DFT results

formula & space group & theory & ΔE$_{mix}$ vs. Pm-3m PdAl and Pm-3m PdGa [meV atom⁻¹] \\
\hline
Pd2AlGa & P4/mmm & RPA@r2SCAN & -1.694 \\